Computed values

## Y3Rh3Ga8 [Immm], r2SCAN structure, axes a < b < c
HSE06 + Boltzmann transport with a constant relaxation time results
remark: the same calculation in r2SCAN missed its lab check on Hall coefficients for a constant mean free path; the mean Hall coefficient's sign depends on the scattering that is assumed
ordinary weak-field Hall coefficient at 295 K (negative if electron-like) (field along a): -8.64 ×10⁻¹⁰ m³/C
ordinary weak-field Hall coefficient at 295 K (negative if electron-like) (field along b): -0.411 ×10⁻¹⁰ m³/C
ordinary weak-field Hall coefficient at 295 K (negative if electron-like) (field along c): 0.080 ×10⁻¹⁰ m³/C
ordinary weak-field Hall coefficient at 295 K (negative if electron-like) (averaged over directions): -2.99 ×10⁻¹⁰ m³/C

## amorphous SiO₂ with 4.1 OH/nm², band of the Si-O stretch of OH bonded to Si (mixed with the motion of the slab's own bonds; one mode per cell) at the reacting site after the step O-H* + (O)2HfCl2* → (O)3HfCl* + HCl (earlier: HfCl4 binds at O-H and loses Cl as HCl, then the grafted group loses Cl as HCl to another O-H), computational cell 1.5 nm² in area
rev-vdW-DF2 results
remark: such values missed their lab check in r2SCAN+rVV10; one small patch, and a learned potential made the glass; the product may have lower forms
harmonic wavenumber: 924 cm-1

## slab model of the orthorhombic Pca21 HfO₂ (001) surface (free-standing, 3 cation layers), bulk polarization along c, pristine surfaces
r2SCAN+rVV10 results
remark: not checked against measurements; it may have no barrier to the lower form; only metastable
spacing between cation layers 1 and 2 (counted from the polarization's positive face): 2.440 Å
spacing between cation layers 2 and 3 (counted from the polarization's positive face): 2.500 Å

## dissociative (e,2e) reaction of gas-phase ZnClI leading to neutral ZnCl and the I⁺ ion
B2GP-PLYP-D3(BJ)//ωB97X-D3(BJ) results
remark: not checked against measurements
thermochemical threshold energy at 0 K: 13.49 eV

## Ta (elemental tantalum) [P4₂/mnm, tetragonal], Cu interstitial migration
DFT (r2SCAN) results
remark: not checked against measurements
solution energy at the highest saddle (against bulk Cu): 3.38 eV

## bixbyite diindium trioxide [Ia3̄, cubic], Si substitutional on In, 1 × 10²⁰ cm⁻³ defects in the +1 charge state on S₆ indium sites, excluding phonon scattering by free carriers
PBEsol (partly with r2SCAN force constants) + T-matrix and Boltzmann transport results
remark: the same calculation in r2SCAN missed its lab check on dopants that give free carriers
mean phonon-defect scattering rate from the mass change alone (0.5 THz): 0.0095 ns⁻¹
mean phonon-defect scattering rate from the mass change alone (1 THz): 0.14 ns⁻¹
mean phonon-defect scattering rate from the mass change alone (1.5 THz): 0.69 ns⁻¹
mean phonon-defect scattering rate from the mass change alone (2 THz): 2.2 ns⁻¹
mean phonon-defect scattering rate from the mass change alone (3 THz): 16 ns⁻¹
mean phonon-defect scattering rate from the mass change alone (4 THz): 33 ns⁻¹

## amorphous In-Ga-Zn oxide (In:Ga:Zn = 10:1:1), O atom (bonded to 3 In and 1 Zn; 3.32 Å from the defect) at an O vacancy holding one H (charge +1; as H on metal; the missing O was bonded to 2 In and 1 Ga; nearest metals Ga at 2.0 Å, In at 2.4 Å, In at 2.7 Å, In at 3.1 Å and In at 3.3 Å)
LAK on r2SCAN geometries results
remark: such values missed their lab check; a learned potential made the glass
quadrupole coupling C_Q of ¹⁷O: 1.98 MHz

## reaction Ru(Cp)* → Ru(cyclo[CCHCHCHCH])* + H* on Ru/Si-terminated CsCl-type RuSi(110)
rev-vdW-DF2 results
remark: this method missed its lab check
activation barrier from the adsorbed reactant: 1.44 eV